hexagonal La2O3 (P-3m1), interstitial N, in the growth that favours it most, with chemical potentials relative to the elements of -1.03 eV for N by r²SCAN with HSE06 band edges (remark: a lower state may be missing; the guest may have taken a host atom's site; not checked against measurements) → ΔEf(q = -3) with the Fermi energy at the VBM 13.38 eV
otherwise H-covered 4H-SiC(000-1) with bilayer steps, reaction GeH4(g) → GeH3* + H* (dissociative adsorption) at two neighbouring atoms of a step's edge (bare Si and bare Si), 2.62 nm² cell by ωB97M-V//r²SCAN+rVV10 (remark: r2SCAN+rVV10 missed its lab check on barriers; a barrierless path may exist; a spin crossing wasn't calculated; its electronic state is in doubt) → Ea,rev 3.43 eV
reaction cyclo[CH(SiCl)CHCHCHCH]* → (Cp)* + SiCl* on Si-terminated TaSi2(10-12) by harmonic transition-state theory on rev-vdW-DF2 (remark: this method missed its lab check on barriers) → log10(k1/s⁻¹), forward step, T = 200 °C 6.8, log10(k1/s⁻¹), forward step, T = 300 °C 8.1, log10(k1/s⁻¹), forward step, T = 400 °C 9.0, log10(k_rev/s⁻¹) at 300 °C, per site at unit coverages 6.3
monoclinic zirconia (P2_1/c), Mo(Zr) defect, net spin 1 μB at charge +1 and 2 μB at charge 0 by HSE → (+1/0) defect level above the top of the valence band 2.68 eV, (+1/0) defect level below the bottom of the conduction band 2.61 eV
surface reaction COOH* → CO2* + H* on the Si-terminated IrSi(011) surface (axes b < a < c) by RPBE//rev-vdW-DF2 (remark: not checked against measurements) → ΔE_rxn (species adsorbed separately) -0.11 eV
a free-standing (111) film of 5 cation layers cut from polar orthorhombic (Pca21) HfO2, polar axis c, with 5 H2O taken up on each face per 45 Å² cell by LDA on r²SCAN+rVV10 geometries (remark: not checked against measurements; some molecules are loosely bound and turn easily; sensitive to the arrangement of H) → vacuum level on the side the polarization points toward minus that on the opposite side -3.00 eV
Al3Sc (scandium trialuminide) (Pm-3m), freestanding (111) thin film (t = 1.18 nm), 5 atomic layers, 300 K, current along [10-1] by RPBE on rescaled r²SCAN geometries (remark: not checked against measurements) → ballistic conductance per unit width 5.28 G₀/nm, ballistic conductance per unit cross-sectional area 0.342 ×10¹⁵ S/m², specific ballistic conductance (G/A) divided by its bulk value 0.610, σ/σ_bulk (same constant τ) 0.340
(101) face of alpha-cristobalite SiO2 carrying 4.9 hydroxyls per square nanometre as single silanols, O atom (in C9H17HfN2O3; bonded to H and O; donating an H bond to O) of the adsorbed product of the step O-Hf(C5H5)(NMe2)2* + O3 → O-Hf(C5H5)(NMe2)(NMeCH2-OOOH)* (earlier: HfCp(NMe2)3 binds at O-H and loses NMe2 as HNMe2), coverage 0.61 per nm² by r²SCAN ΔSCF on r²SCAN+rVV10 geometries (remark: its lab check passed, but had no case like this; the product may have lower forms) → initial-state term of ΔEB(O 1s) relative to the substrate line 1.39 eV
near-interface Si dangling bond (back bonds: 2 N, 1 O) in Si4O5N2 on Si(001), 1.9 Å into the amorphous Si4O5N2 from interface 1, total charge 0, reaction: Si• + HCl → Si-Cl + H by HSE06 + transition-state theory with a kT/h prefactor (remark: one path at one site in one model; an end point may not be fully relaxed; not checked against measurements) → decadic logarithm of the forward rate constant in 1/s, corrected for zero-point energy, at 125 °C 3.5, decadic logarithm of the forward rate constant in 1/s, corrected for zero-point energy, at 400 °C 7.6, log10 of the ZPE-corrected reverse rate constant in s⁻¹ at 125 °C 5.9, log10 of the ZPE-corrected reverse rate constant in s⁻¹ at 400 °C 9.0
MoOI2 on Mo(111) by rev-vdW-DF2 (remark: a bond is so stretched that an adsorbate may be little more than its pieces) → shortest Mo(adsorbate)–Mo(surface) bond length 2.49 angstrom, minimum bond length from adsorbed-species iodine to surface molybdenum 2.85 angstrom, minimum bond length from adsorbed-species oxygen to surface molybdenum 2.04 angstrom, Mo–I bond length in the adsorbate 2.88 angstrom, Mo–O bond length in the adsorbate 1.98 angstrom
rutile-structured TiO2 with Ti-site Si substitution (1 in 8 f.u.), (110) film clamped to the lattice of RuO2, space group P1, the ideal rutile cell's axes a ≤ b by GGA-PBEsol (remark: not checked against measurements; for one orientation of the dopants; the cell is polar, so this may be a frozen ferroelectric's response; undoped rutile TiO2 comes out much too soft; includes local shifts around the defects) → ionic polarisation (point-charge model, formal valences) 13.9 μC/cm²
Nb3Te4 (P6_3/m), r2SCAN structure by r²SCAN + Boltzmann transport with a constant mean free path (remark: this method missed its lab check; without dispersion, so weakly bound layers or chains may lie too far apart; a component's sign depends on the scattering that is assumed; so anisotropic that a polycrystal's value can lie far from the mean; numerically unsure, as it hardly conducts in one direction) → initial slope dρ_H/dB of the ordinary Hall resistivity for B ∥ a at 295 K (negative if electron-like) 5.09 ×10⁻¹⁰ m³/C, normal Hall coefficient at 295 K in a weak magnetic field parallel to c (negative for n-type conduction) 138 ×10⁻¹⁰ m³/C, directional mean of the ordinary Hall coefficient for ωcτ ≪ 1 at 295 K (RH < 0 for electrons) 49.5 ×10⁻¹⁰ m³/C
bare (110) face of RuAl, surface Ru atom (bonded to 6 Al and 4 Ru, and to 2 C and Ru of the adsorbate; 0.2 Å above the adsorbate-free surface's top heavy atom) beside reacted Ru(EtCp)2 (split into C14H17Ru (on Al and Ru) and H (on Ru)), coverage 1.00 per nm² by r²SCAN ΔSCF on r²SCAN+rVV10 geometries (remark: its lab check passed, but had no case like this; other products may be lower) → Ru 3d5/2 core-level shift with respect to the substrate line 0.49 eV, initial-state term of ΔEB(Ru 3d5/2) relative to the substrate line 0.47 eV, Ru 3d5/2 core-level shift from the substrate line (final-state part only) 0.02 eV
RuCp2 adsorbed on Ru(0001) precovered with 3.8 NH per nm², 1.59 nm² cell by r²SCAN+rVV10//rev-vdW-DF2 (remark: the same calculation in rev-vdW-DF2 missed its lab check on clean surfaces; it binds differently on the clean surface) → adsorption energy relative to that on the clean surface (positive = destabilized) 0.57 eV
conversion of [Zn(H2O)6]²⁺ to the neutral complex [Zn(S2O3)(H2O)5] in aqueous solution by uptake of S2O3²⁻ and loss of H2O, ligand, in any protonation state: thiosulfate by PBE0-D3(BJ)/SMD//B3LYP-D4 with 12 explicit outer waters (remark: the same calculation in ωB97M-V/SMD missed its lab check; the method's mean absolute error on like measurements is 2.2 log units) → log stability constant (log₁₀ K) at 25 °C 5.2
gas-phase dissociation GeCl3(dmp)⁺ → GeCl2(dmp) + Cl⁺, dmp: 3-dimethylaminopropyl by ωB97M-V//ωB97X-D3(BJ) (remark: not checked against measurements) → dissociation energy at 0 K 8.91 eV
N2H4 on Cl-terminated Si0.5Ge0.5(100)-(2×1), with one Cl per dimer atom, coverage 0.82 per nm², intact by r²SCAN+rVV10 (remark: one random arrangement of the alloy) → min. d(N–Si), adsorbate N to surface Si 1.96 angstrom, length of the shortest N-H···Cl H-bond, measured from the adsorbate H atom to the acceptor 2.37 angstrom, largest change in nitrogen-nitrogen bond length on adsorption 0.019 angstrom, largest change in N-H bond length on adsorption 0.015 angstrom
Si(001)-2×1 surface without adsorbates, band of the antisymmetric Ge-H stretch of GeH3 bonded to Si (2 modes per cell) at the reacting site after the step GeH4(g) → GeH3* + H* (at the two atoms of one dimer (bare Si and bare Si)), 2.4 nm² cell by r²SCAN+rVV10 (remark: not checked against measurements; this method's intensities are noisy on Si and Ge, and weak ones by twofold or more; the product may have lower forms) → infrared intensity I⊥ (per cell, field perpendicular to the surface plane) 15 km/mol
amorphous In-Ga-Zn oxide (In:Ga:Zn = 1:3:2), Ga atom (bonded to 5 O; 3.09 Å from the defect) at an O vacancy (charge 0; the missing O was bonded to 1 In, 1 Ga and 1 Zn; nearest metals Ga at 1.4 Å, Zn at 1.6 Å, In at 2.4 Å, Ga at 3.1 Å and In at 3.4 Å) by LAK on r²SCAN geometries (remark: such values missed their lab check; a learned potential made the glass) → ⁷¹Ga quadrupolar coupling constant C_Q -12.5 MHz
polar orthorhombic (Pca21) HfO2 with Mg on 3.12% of the cation sites and compensating vacancies on 1.56% of the O sites, (111) film at -1% biaxial strain, one quasi-random Hf31MgO63 cell, lowest unconstrained path found for polarization reversal in 32 formula units by GGA-PBEsol (remark: not checked against measurements) → transition-state energy for polarization switching, relative to the initial polar state 27.2 meV per formula unit
adlayer of N(CH3)2 on Si-terminated PtSi(011) (axes b < a < c), 1.58 nm² cell by rev-vdW-DF2 → WF at 0.6 per nm² 4.68 eV, average QTAIM (Bader) charge per adsorbate at 0.6 nm⁻² -0.68 e, WF at 1.9 per nm² 4.14 eV, average QTAIM (Bader) charge per adsorbate at 1.9 nm⁻² -0.70 e, WF at 2.5 per nm² 3.96 eV, average QTAIM (Bader) charge per adsorbate at 2.5 nm⁻² -0.71 e
gas-phase reaction SiF4(NMe3) → SiF4 + NMe3 by CCSD(T)//PBE0-D3(BJ) (remark: not checked against measurements) → bond dissociation enthalpy, ΔH_298 48.8 kJ/mol
pair of neutral Zr and Cs atoms in vacuum, lowest electronic state found, relative to the separate atoms by scalar-relativistic MP2 (remark: not checked against measurements; less sure, as one determinant describes the pair poorly) → interaction potential at an internuclear distance of 2.2 Å 2.993 eV, interaction potential at an internuclear distance of 2.4 Å 1.358 eV, interaction potential at an internuclear distance of 2.6 Å 0.562 eV
planar-constrained hexagonal h-GaN with 25% of the cations replaced by Zn and 25% by Si, stress-free, one quasi-random Ga24Zn12Si12N48 cell by r²SCAN+rVV10 (remark: not checked against measurements) → relative energy with respect to the wurtzite phase 495.4 meV per formula unit
β-silicon nitride, Vac(N)-Ti(Si) complex, charge -2, spin 1/2, on the N site with 3 Si at a mean 1.74 Å, about Cs symmetry by HSE → net unpaired spin on all nitrogen atoms combined 0.08 electrons, net unpaired spin on all silicon atoms combined 0.09 electrons, net unpaired spin on all titanium atoms combined 0.83 electrons
reaction 3 RhCl(PF3)2(g) + 11 SiH3Cl(g) → Rh3Si4(s) + 6 PF3(g) + 7 SiCl2(g) + 33/2 H2(g) by RPBE//rev-vdW-DF2 (remark: this method missed its lab check, putting depositions too far uphill) → electronic energy of reaction 2.36 eV, reaction Gibbs energy at 200 °C with all gaseous species at partial pressures of 1 bar -7.99 eV, reaction Gibbs energy at 300 °C with all gaseous species at partial pressures of 1 bar -9.89 eV, reaction Gibbs energy at 400 °C with all gaseous species at partial pressures of 1 bar -11.80 eV
Ti substituting for Ni at the (110) twin boundary in MnP-type NiSi, 2.94 solute atoms per nm² by r²SCAN → d_min(Ti-Si) 2.45 angstrom, d_min(Ti-Ni) 2.49 angstrom, Bader charge qB of the Ti impurity 1.29 e, solute-induced expansion normal to the boundary (relative to the clean boundary) 0.19 angstrom
the reaction Rh(CH2CHCH2)(CO)2(g) + 6 HCOOH(g) → Rh(s) + 11 CO(g) + 11/2 H2(g) + 3 H2O(g) by ωB97M(2) with measured sublimation enthalpies (remark: the same calculation in ωB97M-V missed its lab check) → enthalpy change of the reaction at 298 K 5.86 eV
adsorbed Al(CH3)ClF on Al-terminated Al3Ta(110) by r²SCAN+rVV10//rev-vdW-DF2 (remark: the same calculation in rev-vdW-DF2 missed its lab check on binding energies) → free energy of adsorption with harmonic vibrational contributions at 200 °C and 10 Pa -0.92 eV, free energy of adsorption with harmonic vibrational contributions at 300 °C and 10 Pa -0.65 eV, free energy of adsorption with harmonic vibrational contributions at 400 °C and 10 Pa -0.39 eV
amorphous In-Zn-O with In:Zn = 1:1, O atom (neighbours Zn at 2.01 Å (which has 4 O), In at 2.07 Å (4 O), In at 2.20 Å (6 O); 2.69 Å from the defect) at an O vacancy (charge +2; the missing O was bonded to 2 In and 2 Zn; nearest metals Zn at 2.1 Å, In at 2.3 Å, In at 2.5 Å, Zn at 3.0 Å and Zn at 3.1 Å), 1 eV broadening, energy scale calibrated to ZnO's measured peak by r²SCAN with a full core hole (remark: not checked against measurements; a learned potential made the glass) → O K-edge XAS peak cross-section (1st of 4 peaks) 0.92 Mb, absolute height of the 2nd of 4 peaks in the oxygen K-edge absorption spectrum 0.77 Mb, σ_abs at the 3rd of 4 O K-edge peaks 0.76 Mb, absolute height of the 4th of 4 oxygen K-edge XAS peaks 0.37 Mb
bare C54-TiSi2(001), C atom (in C4F5; bonded to F and 2 C) of reacted octafluorocyclobutane (split into F (on Ti), C4F5 (on Ti) and 2 × F (on Si and Ti)), coverage 0.64 per nm² by r²SCAN+rVV10 (remark: the thin slab distorts; the surface is metastable, as it has a lower form; other products may be lower) → interatomic distance between bonded C and F atoms 1.33 angstrom, shortest C–C bond length 1.35 angstrom, maximum bond distance r_max(C–C) 1.49 angstrom, z coordinate relative to the highest non-hydrogen atom of the slab without adsorbate 3.1 angstrom
W (tungsten), Pt(W) defect by r²SCAN (remark: the same calculation in PBEsol missed its lab check) → triply degenerate eigenvalue of the elastic dipole tensor (> 0 for dilatation of the crystal) -0.5 eV